We ran r²SCAN on H6PtTh (No. 174) and found that its computed band gap is 0.00 eV.